* monolayer MoTe2 on NiSi2(111): r2SCAN+rVV10 with HSE06 band edges (remark: this method failed a lab check: a barrier's change between two contacts, against spectra) φBn 0.581 eV, φBp 0.795 eV
* Y3Si5/Si(001) metal-semiconductor junction, with segregated Mo: r2SCAN with HSE06 band edges (remark: this method failed its lab check) φBn 0.47 eV, φBp 0.65 eV
* NbZn3/AlAs(001) metal-semiconductor junction: r2SCAN with HSE06 band edges (remark: this method failed its lab check) φBn 0.87 eV, φBp 1.13 eV
* 4H-SiC/Ta0.7B0.3O2.2 interface: r2SCAN with hybrid band edges (remark: a learned potential made the glass; this method failed a lab check: barrier for electrons) electron barrier height 0.545 eV
* LaCu2(0001) deposited on Ta2O5(100): r2SCAN+rVV10 with HSE06 band edges (remark: this method failed a lab check: a barrier's change between two metals on one substrate) φBn 0.36 eV, φBp 4.33 eV
* HfN on AlP(001): r2SCAN with HSE06 band edges (remark: this method failed a lab check: a barrier's change between two contacts on one III–V crystal; this method failed a lab check: a barrier's change between two nitrides or other such compounds on Si or Ge) φBn 0.43 eV, φBp 1.83 eV
* VPd2/3C-SiC(110) metal-semiconductor junction: r2SCAN with HSE06 band edges (remark: this method failed its lab check) φBn 0.58 eV, φBp 1.64 eV
* Nb5N6(10-10) deposited on tetragonal ZrO2(001): r2SCAN+rVV10 with HSE06 band edges (remark: this method failed a lab check: a barrier's change between two metals on one substrate) φBn 1.05 eV, φBp 4.64 eV
* Au(001)/HfSiO4(101) interface: r2SCAN+rVV10 with HSE06 band edges φBn 4.40 eV
* C2/m Ni3Sn4(001) on Pnma GaO2H(100): r2SCAN+rVV10 with HSE06 band edges (remark: this method failed a lab check: a barrier's change between two metals on one substrate) φBn 0.62 eV, φBp 4.91 eV
* Pd(111) on BeO(10−10) (wurtzite structure): r2SCAN+rVV10 with HSE06 band edges φBn 5.85 eV
* Hf3Ge2 on AlP(001): r2SCAN with HSE06 band edges (remark: this method failed its lab check) φBn 0.50 eV, φBp 1.76 eV
* Ti3AlC(100) deposited on cubic GeTe(100): r2SCAN+rVV10 with HSE06 band edges (remark: this method failed a lab check: a barrier's change between two metals on one substrate) φBn -0.03 eV, φBp 0.31 eV
* TaPd2 on AlGaN2(000-1): r2SCAN with HSE06 band edges (remark: this method failed its lab check) φBn 2.12 eV, φBp 2.06 eV
* Fm-3m ThP(100) on P42/nmc ZrO2(001): r2SCAN+rVV10 with HSE06 band edges (remark: this method failed a lab check: a barrier's change between two metals on one substrate) φBn 0.83 eV, φBp 4.86 eV
* ScSi/AlGaAs2(110) metal-semiconductor junction: r2SCAN with HSE06 band edges (remark: this method failed a lab check: a barrier's change between two contacts on one III–V crystal; this method failed a lab check: a barrier's change between two nitrides or other such compounds on Si or Ge) φBn 0.59 eV, φBp 1.15 eV
* Ti(10-10)/1L WSSe (S side down) contact: r2SCAN+rVV10 with HSE06 band edges (remark: the sheet didn't stay whole; this method failed a lab check: a barrier's change between two contacts, against spectra) φBn 1.057 eV, φBp 0.873 eV
* Cu(111)/baddeleyite-type ZrO2(−111) interface: r2SCAN+rVV10 with HSE06 band edges φBn 1.63 eV; vs measured: Cu on ZrO2: Schottky barrier for electrons 3.25 eV (ALD film on (100) Si, internal photoemission)
* AuAl2(111)/1L MoSi2N4 contact: r2SCAN+rVV10 with HSE06 band edges (remark: this method failed a lab check: a barrier's change between two contacts, against spectra) φBn 0.372 eV, φBp 2.005 eV
* CoSn2/c-BN(110) metal-semiconductor junction: r2SCAN with HSE06 band edges (remark: this method failed its lab check) φBn 2.22 eV, φBp 3.57 eV
* Cu(100)/1L WS2 contact: r2SCAN+rVV10 with HSE06 band edges (remark: this method failed a lab check: a barrier's change between two contacts, against spectra) φBn 0.623 eV, φBp 1.443 eV
* WC(10-10) deposited on MgF2(100): r2SCAN+rVV10 with HSE06 band edges (remark: this method failed a lab check: a barrier's change between two metals on one substrate) φBn 3.42 eV, φBp 6.21 eV
* Fe3Al2Si4(001) deposited on MoO3(100): r2SCAN+rVV10 with HSE06 band edges (remark: this method failed a lab check: a barrier's change between two metals on one substrate) φBn 0.29 eV, φBp 2.91 eV
* FeSn(10-10) deposited on TiO2(101) [P42/mnm]: r2SCAN+rVV10 with HSE06 band edges (remark: this method failed a lab check: a barrier's change between two metals on one substrate) φBn 0.46 eV, φBp 2.92 eV